Formula  Symmetry  System  Method  Result
AuCs5O2Te  P4/mmm, tetragonal  +1.5% uniaxial strain along [001]  HSE06 hybrid DFT  theoretical lowest direct bandgap 2.191 eV; median optical transition energy 6.957 eV; strain energy 0.697 meV atom⁻¹; axial stress under uniaxial loading (tensile positive) 0.391 GPa
potassium sodium tantalum oxide (KNaTa2O6)  Amm2, orthorhombic  at 7.5 GPa  DFT-LDA  theoretical lowest direct bandgap 2.355 eV
Ti2PbSiO6  Fm-3m, cubic  at 8 GPa  DD-r2SCANH  theoretical lowest direct bandgap 2.548 eV
scandium indium aluminum nitride (ScInAl2N4)  P3m1, trigonal  -1% uniaxial strain along [0001]  DFT (PBEsol)  theoretical lowest direct bandgap 1.732 eV